Task: estimate the DFT-PBEsol result for a neutral Zr vacancy defect (VZr) in HfZr$_{2}$CN$_{2}$ [No. 164] (simulation box of 24 atoms).
Answer: density of electronic states g(E) within roughly 0.4 eV on either side of the Fermi level 0.164 states/eV per atom

Measurements on InSe (R3m) find a = 4.001 Å (γ, single crystal) and a density of 5.59 g/cm³ (rhombohedral).
Q: What does PBE+D3(BJ) give for InSe (indium selenide) [No. 160]?
A: The a-axis lattice constant is 4.025 angstrom, the unit-cell edge length c is 24.82 angstrom, the density is 5.543 g/cm³, the average nearest-neighbour interatomic distance is 2.655 angstrom and the average layer spacing d$_{avg}$ is 8.275 angstrom.